Calculations on GeSi4C (P3m1) with PET-OMat-S (machine-learned potential) yield a shear modulus (VRH average) of 55.95 GPa, a Young's modulus (Voigt–Reuss–Hill average) of 139.9 GPa, an elastic modulus C11 of 152.8 GPa, an elastic modulus C12 of 51.71 GPa, an elastic modulus C13 of 53.79 GPa and an elastic modulus C33 of 228.6 GPa.

Calculations on a (001)-oriented surface of NbHf2N3 (Immm) (4.7 Å film) with GGA-PBEsol yield a mean density of states in a window of roughly ±0.2 eV centred on E_F of 0.663 states/eV per atom.

Calculations on the (11-20) surface of Ta2Nb2C3 (R3m) (7.8 Å film) with r2SCAN meta-GGA yield an electron work function of 3.8 eV.

With GGA-PBE, we obtain for Cd_Ga in Ga2Sc2Mg (P4/mbm) (25% Cd) a mean density of states in a window of roughly ±0.4 eV centred on E_F of 0.755 states/eV per atom.

With GGA-PBE, we obtain for a (110)-oriented surface of TlNa (Pm-3m) (10.9 Å film) a mean density of states in a window of roughly ±0.2 eV centred on E_F of 0.550 states/eV per atom.

Calculations on neutral Zr_Mn in C15 Mn2Zr (24-atom cell, Zr-rich) with GGA-PBEsol yield a defect formation enthalpy ΔH_f of 1.0 eV.

Calculations on a (100)-oriented surface of Rh2YGe2 (I4/mmm) (8.2 Å film) with r2SCAN+rVV10 yield a γ_surf of 2.0 J m-2.

With HSE06@PBE, we obtain for a sheet of PtHfS2Se2 (Pm) (2 layers) (remark: doubtful) an E_vac − E_CBM of 5.3 eV.